near-interfacial V_O defect with one N atom added, a-HfO₂ on a-InGa₃Zn₂O₈, 2.0 Å into the a-HfO₂ from interface 1; HSE06 (remark: one site in one model; includes a wider rearrangement of the stack; a lower state of another sort isn't counted; a lower structure may be missing; the defect moves or rebonds away from this site; not checked against measurements); passivation energy with respect to molecular N₂ for EF at midgap of amorphous InGa₃Zn₂O₈ (exothermic < 0) -0.45 eV; reaction energy of passivation by NH₃ with release of 3/2 H₂, Fermi level at midgap of amorphous InGa₃Zn₂O₈ (negative = exothermic) 0.67 eV